DFT results

According to r2SCAN, NaReO2F2 (Cmcm, #63) has a zz component of the Na electric-field-gradient tensor in its principal axis system of 0.85 ×10²¹ V/m², an EFG asymmetry (Na) of 0.52, a Na NQCC (absolute value) of 2.13 MHz, a Na NQR frequency ν_NQR (highest line) of 1.11 MHz, a zz component of the Re electric-field-gradient tensor in its principal axis system of -15.6 ×10²¹ V/m² and an EFG asymmetry (Re) of 0.26.
According to r²SCAN+rVV10, Ba2CdBiSb (Cmc21, #36) has a zz component of the Cd electric-field-gradient tensor in its principal axis system of -4.66 ×10²¹ V/m², an EFG asymmetry (Cd) of 0.64, a zz component of the Bi electric-field-gradient tensor in its principal axis system of -49.3 ×10²¹ V/m², an EFG asymmetry (Bi) of 0.81, a Bi NQCC (absolute value) of 503 MHz and a Bi NQR frequency ν_NQR (highest line) of 79.3 MHz.
At the r2SCAN level, La2Pt3SnGe4 (P-4m2, #115) shows a zz component of the La electric-field-gradient tensor in its principal axis system of 3.62 ×10²¹ V/m², an EFG asymmetry (La) of 0.96, a La NQCC (absolute value) of 18.0 MHz, a La NQR frequency ν_NQR (highest line) of 3.48 MHz, a zz component of the Sn electric-field-gradient tensor in its principal axis system of -19.8 ×10²¹ V/m² and an EFG asymmetry (Sn) of 0.00.
According to r2SCAN, Hf2MnFe5B2 (P4/mbm, #127) has a zz component of the Hf electric-field-gradient tensor in its principal axis system of -7.21 ×10²¹ V/m², an EFG asymmetry (Hf) of 0.32, a Hf NQCC (absolute value) of 587 MHz, a Hf NQR frequency ν_NQR (highest line) of 125 MHz, a zz component of the Mn electric-field-gradient tensor in its principal axis system of -1.78 ×10²¹ V/m² and an EFG asymmetry (Mn) of 0.00.
According to r2SCAN, Mg8Pt2Sn (C2/m, #12) has a zz component of the Sn electric-field-gradient tensor in its principal axis system of 6.82 ×10²¹ V/m² and an EFG asymmetry (Sn) of 0.35.
At the r2SCAN level, LaRhCN (P4/nmm) shows a zz component of the C electric-field-gradient tensor in its principal axis system of -2.00 ×10²¹ V/m², an EFG asymmetry (C) of 0.00, a zz component of the N electric-field-gradient tensor in its principal axis system of 1.15 ×10²¹ V/m², an EFG asymmetry (N) of 0.00, a N NQCC (absolute value) of 0.566 MHz and a N NQR frequency ν_NQR (highest line) of 0.425 MHz.
At the r2SCAN level, Ti5VNi4 (Pmma, #51) shows a zz component of the V electric-field-gradient tensor in its principal axis system of 3.14 ×10²¹ V/m², an EFG asymmetry (V) of 0.83, a V NQCC (absolute value) of 3.95 MHz and a V NQR frequency ν_NQR (highest line) of 0.784 MHz.
At the r2SCAN level, La2Co3Si5 (Ibam, #72) shows a zz component of the La electric-field-gradient tensor in its principal axis system of 4.23 ×10²¹ V/m², an EFG asymmetry (La) of 0.35, a La NQCC (absolute value) of 21.1 MHz and a La NQR frequency ν_NQR (highest line) of 4.46 MHz.
At the r2SCAN level, Cs2TlIn3F12 (R-3m) shows a zz component of the In electric-field-gradient tensor in its principal axis system of -12.9 ×10²¹ V/m², an EFG asymmetry (In) of 0.20, an In NQCC (absolute value) of 240 MHz and an In NQR frequency ν_NQR (highest line) of 39.8 MHz.
According to r²SCAN+rVV10, Ag5GaTe6 (C2/m, #12) has a zz component of the Ga electric-field-gradient tensor in its principal axis system of 3.05 ×10²¹ V/m², an EFG asymmetry (Ga) of 0.03, a Ga NQCC (absolute value) of 12.6 MHz and a Ga NQR frequency ν_NQR (highest line) of 6.31 MHz.
According to r²SCAN+U+rVV10, nickel dioxide (P63/mmc, #194) has a zz component of the Ni electric-field-gradient tensor in its principal axis system of -2.01 ×10²¹ V/m², an EFG asymmetry (Ni) of 0.00, a Ni NQCC (absolute value) of 7.86 MHz, a Ni NQR frequency ν_NQR (highest line) of 3.93 MHz, a zz component of the O electric-field-gradient tensor in its principal axis system of -3.99 ×10²¹ V/m² and an EFG asymmetry (O) of 0.00.
At the r²SCAN+U level, NaYNiWO6 (P21, #4) shows a zz component of the Na electric-field-gradient tensor in its principal axis system of -0.72 ×10²¹ V/m², an EFG asymmetry (Na) of 0.70, a Na NQCC (absolute value) of 1.80 MHz, a Na NQR frequency ν_NQR (highest line) of 0.973 MHz, a zz component of the Y electric-field-gradient tensor in its principal axis system of -5.77 ×10²¹ V/m² and an EFG asymmetry (Y) of 0.36.